CoAu₂CuSn₄ in No. 156
functional: r²SCAN
length of lattice vector a: 4.140 Å
cell parameter along the c axis: 10.79 Å
D_calc: 10.27 g/cm³
average nearest-neighbor distance ⟨dNN⟩: 2.629 Å
minimum atomic pair distance r_min: 2.457 Å

RbCl₂F in No. 123
functional: HSE
directionally averaged hole effective mass (harmonic mean): 2.593 m_e